formula, system, theory, remark, result
a-O0.625Al0.25Si0.125, electrons trapped by the film itself, HSE06, this method failed its lab check; a learned potential made the glass; HSE06 spreads holes too much in silica, standard deviation over sites of the transition level above valence band (-1/-2) 0.46 eV; standard deviation over sites of the transition level above valence band (0/-2) 0.18 eV
a-O0.6667Ge0.3333, Bi_Ge center, HSE06, this method failed its lab check; a learned potential made the glass; often metastable, standard deviation over sites of the transition level above valence band (-1/-2) 0.13 eV
"a-N-Si (42.9 at.% Si, balance N)", Ba_Si center, HSE06, this method failed its lab check in oxides; a learned potential made the glass, standard deviation over sites of the transition level above valence band (0/-1) 1.07 eV; standard deviation over sites of the transition level above valence band (-1/-2) 0.45 eV; standard deviation over sites of the transition level above valence band (0/-2) 0.71 eV
a-O0.625Al0.25Hf0.125, Sn_Hf center, HSE06, this method failed its lab check; a learned potential made the glass; the carrier often lies away from the defect, standard deviation over sites of the transition level above valence band (+1/0) 0.23 eV
amorphous Al2O3, Se on O's site, HSE06, this method failed its lab check; a learned potential made the glass; the carrier often lies away from the defect; often metastable, standard deviation over sites of the transition level above valence band (0/-1) 0.27 eV
a-O0.6La0.4, Rh_La center, HSE06, this method failed its lab check; a learned potential made the glass, standard deviation over sites of the transition level above valence band (+1/0) 0.30 eV; standard deviation over sites of the transition level above valence band (0/-1) 0.15 eV; standard deviation over sites of the transition level above valence band (-1/-2) 0.16 eV
a-O0.6667Si0.3333, Si_O center, HSE06, this method failed its lab check; a learned potential made the glass; HSE06 spreads holes too much in silica, standard deviation over sites of the transition level above valence band (+2/+1) 0.54 eV; standard deviation over sites of the transition level above valence band (+1/0) 0.52 eV; standard deviation over sites of the transition level above valence band (0/-1) 0.65 eV; standard deviation over sites of the transition level above valence band (-1/-2) 0.41 eV; standard deviation over sites of the transition level above valence band (+2/0) 0.33 eV; standard deviation over sites of the transition level above valence band (0/-2) 0.38 eV
a-O0.5714In0.1429Ga0.1429Zn0.1429, Fe_In center, HSE06, this method failed its lab check; a learned potential made the glass; often metastable, standard deviation over sites of the transition level above valence band (0/-1) 0.14 eV
"hydrogenated amorphous silicon, with 10% H", V_H center, HSE06, this method failed its lab check in oxides; a learned potential made the glass; the carrier often lies away from the defect, standard deviation over sites of the transition level above valence band (+1/-1) 0.13 eV
a-O0.6Y0.4, Zr_Y center, HSE06, this method failed its lab check; a learned potential made the glass, standard deviation over sites of the transition level above valence band (+1/0) 0.31 eV; standard deviation over sites of the transition level above valence band (0/-1) 0.27 eV
a-O0.6667Hf0.1667Si0.1667, C_Si center, HSE06, this method failed its lab check; a learned potential made the glass, standard deviation over sites of the transition level above valence band (0/-2) 0.34 eV
amorphous Zr2Al2O7, Si on O's site, HSE06, this method failed its lab check; a learned potential made the glass, standard deviation over sites of the transition level above valence band (+2/+1) 0.27 eV; standard deviation over sites of the transition level above valence band (+1/0) 0.36 eV; standard deviation over sites of the transition level above valence band (0/-1) 0.10 eV; standard deviation over sites of the transition level above valence band (-1/-2) 0.76 eV; standard deviation over sites of the transition level above valence band (+2/0) 0.21 eV; standard deviation over sites of the transition level above valence band (0/-2) 0.43 eV
a-Si0.4N0.4O0.2, electrons trapped by the film itself, HSE06, this method failed its lab check in oxides; a learned potential made the glass, standard deviation over sites of the transition level above valence band (0/-1) 0.50 eV; standard deviation over sites of the transition level above valence band (-1/-2) 0.48 eV; standard deviation over sites of the transition level above valence band (0/-2) 0.34 eV
amorphous Nb2O5, Bi on Nb's site, HSE06, this method failed its lab check; a learned potential made the glass; often metastable, standard deviation over sites of the transition level above valence band (0/-1) 0.52 eV
a-O0.6667Zr0.3333, Cu_i center, HSE06, this method failed its lab check; a learned potential made the glass, standard deviation over sites of the transition level above valence band (+3/+2) 0.30 eV; standard deviation over sites of the transition level above valence band (+2/+1) 0.34 eV; standard deviation over sites of the transition level above valence band (+1/0) 0.27 eV; standard deviation over sites of the transition level above valence band (0/-1) 0.28 eV; standard deviation over sites of the transition level above valence band (+1/-1) 0.26 eV
a-O0.7143Ta0.2857, F_i center, HSE06, this method failed its lab check; a learned potential made the glass, standard deviation over sites of the transition level above valence band (0/-1) 0.21 eV